compound; system; method; remark; result
clean RuAl(110); ordered monolayer of the sulfonic acid C18H38O3S (R-SO3H → RSO3* + ½ H2, R = octadecyl), 3.99 molecules/nm², 1 per cell; optB88-vdW on rev-vdW-DF2 geometries; "this kind of calculation missed its lab check; r2SCAN+rVV10's magnetism here may be an artefact; such changes were mostly too negative; noisy by about 0.05 eV"; work function shift ΔΦ on coating 0.24 eV
uncoated rutile-phase TiO2(110); ordered monolayer of the carboxylic acid C11H5F17O2 (R-COOH → RCOO* + H*, R = 1H,1H,2H,2H-perfluorodecyl, H* on a surface anion), 2.61 molecules/nm², 1 per cell; optB88-vdW on rev-vdW-DF2 geometries; "this kind of calculation missed its lab check; sensitive to the slab's thickness; such changes were mostly too negative"; vacuum level shift ΔE_vac on coating, excluding band bending -0.20 eV
clean silver (111) surface; ordered monolayer of the amine C8H19N (R-NH2 → RNH2*, R = octyl), 5.56 molecules/nm², 2 per cell; BEEF-vdW on rev-vdW-DF2 geometries; "this kind of calculation missed its lab check; such changes were mostly too negative; not every molecule is bonded to the surface"; work function shift ΔΦ on coating -1.68 eV
clean β-Ga2O3(010) slab; ordered monolayer of the amine C4H11N (R-NH2 → RNH2*, R = butyl), 4.37 molecules/nm², 3 per cell; rev-vdW-DF2; "this kind of calculation missed its lab check; such changes were mostly too negative; includes a rearrangement of the surface"; vacuum level shift ΔE_vac on coating, excluding band bending -2.44 eV
clean rhodium (111) surface; ordered monolayer of the thiol C11H25NS (R-SH → RS* + ½ H2, R = 11-aminoundecyl), 4.6 molecules/nm², 2 per cell; rev-vdW-DF2; "this kind of calculation missed its lab check; such changes were mostly too negative"; work function shift ΔΦ on coating -2.46 eV
clean iridium (111) surface; ordered monolayer of the amine C18H39N (R-NH2 → RNH2*, R = octadecyl), 5.24 molecules/nm², 1 per cell; r2SCAN+rVV10 on rev-vdW-DF2 geometries; "this kind of calculation missed its lab check; such changes were mostly too negative"; work function shift ΔΦ on coating -3.72 eV
clean AlN(10-10); ordered monolayer of the thiol C6H6S (R-SH → RS* + H*, R = phenyl, H* on a surface anion), 2.59 molecules/nm², 2 per cell; BEEF-vdW on rev-vdW-DF2 geometries; "this kind of calculation missed its lab check; such changes were mostly too negative"; vacuum level shift ΔE_vac on coating, excluding band bending -0.57 eV
bare tetragonal SrTiO3(001), SrO-ended; ordered monolayer of the sulfonic acid C4H10O3S (R-SO3H → RSO3* + H*, R = butyl, H* on a surface anion), 2.2 molecules/nm², 2 per cell; optB88-vdW on rev-vdW-DF2 geometries; "this kind of calculation missed its lab check; such changes were mostly too negative"; vacuum level shift ΔE_vac on coating, excluding band bending 1.17 eV
clean platinum (111) surface; ordered monolayer of the thiol C10H5F17S (R-SH → RS* + ½ H2, R = 1H,1H,2H,2H-perfluorodecyl), 2.5 molecules/nm², 1 per cell; BEEF-vdW on rev-vdW-DF2 geometries; "this kind of calculation missed its lab check; such changes were mostly too negative"; work function shift ΔΦ on coating -0.62 eV